Ag5PTe2S4 (Amm2)
functional: HSE06 + spin-orbit coupling
ratio of c-axis electrical conductivity to relaxation time at 300 K without doping: 3.9 ×10¹⁸ per Ω m s
ratio of c-axis electrical conductivity to relaxation time at 600 K without doping: 33 ×10¹⁸ per Ω m s
ratio of c-axis electrical conductivity to relaxation time at 900 K without doping: 73 ×10¹⁸ per Ω m s